CdCl2 [R-3m, No. 166], 2D slab, layer count 2; rev-vdW-DF2; cleavage energy 0.20 J/m2
Sc3AlInN5 [Cm]; WC (remark: doubtful: it includes the strain energy of another functional's geometry); energy of mixing from Sc3In2N5 and Sc3Al2N5 in the C2/m structure 24.41 meV/atom
Sb2Te3, 2D slab; PBE; ionization energy 5.02 eV
MoIrO5 [Amm2, No. 38], (010)-oriented surface, film 7.9 angstroms in thickness; PET-MAD-S 1.6 (machine-learned potential); surface energy 0.68 J/m2
TeSe [C2, No. 5]; MACE-MPA-0+D3(BJ) (machine-learned potential) (remark: doubtful: it relaxed to a cell whose proportions differ from the given one's by over 8%); energy of formation 0.00 eV/atom
Nb3CP2 [R32, No. 155], neutral vacant P site, 24-atom host supercell, chemical potentials taken from the elemental phases; PBEsol; defect formation energy 3.22 eV
3R-ZrCl2, 2D slab, layer count 3; PBE+D3(BJ); electron affinity 3.12 eV
GeSnSiN4 [Cm, No. 8]; PW91 (remark: doubtful: it includes the strain energy of another functional's geometry); energy of formation -0.23 eV/atom
α-quartz GeO2 [P3_221, No. 154]; HSE06@PBE; calculated smallest direct gap 5.508 eV; vs measured: band gap = 6.6 eV (hexagonal, quartz type)
Ruddlesden-Popper RuBa2O4, (001)-oriented surface, film 20.4 angstroms in thickness; PBE; mean distance to the nearest neighbour 2.239 Å; distance between the film's outermost nuclei 17.68 Å; shortest distance between two atoms 2.008 Å
ScInGa2O6 [R3], Cd substituting for In, 1 in 4; MACE-MPA-0 (machine-learned potential); substitution energy 2.05 eV
Si3CGe2 [Cm, No. 8], B substitutional on C (site 1 of 2), 1 of 6 replaced; PET-MAD-S 1.6 (machine-learned potential); substitution energy -0.63 eV